Calculated properties

Be2PbS3 in P-3m1
functional: MACE-MPA-0 (machine-learned potential)
remark: without LO-TO splitting
highest zone-center phonon: 324 cm-1

CuCoTa<sub>2</sub> in I4/mmm
functional: PET-OMat-S (machine-learned potential)
remark: without LO-TO splitting
highest zone-center phonon: 231 cm-1

HfScAl in P63/mmc
functional: HSE06
remark: without LO-TO splitting
highest zone-center phonon: 287 cm-1

BeHg<sub>3</sub>S<sub>4</sub> in R3m
functional: PET-OMAD-S (machine-learned potential)
remark: without LO-TO splitting
highest zone-center phonon: 604 cm-1